Task: estimate the HSE06 result for Ni₆AuIn₃Sn₂ [Pmm2].
Answer: density of states within about 0.4 eV of the Fermi level 0.412 states/eV per atom

Q: What does r2SCAN+D3(BJ) give for substitutional iodine on the tellurium site in AgBiTe₂ [R3̄m] (1/14 substitution) (remark: doubtful)?
A: The density of states within about 0.4 eV of the Fermi level is 0.231 states/eV per atom.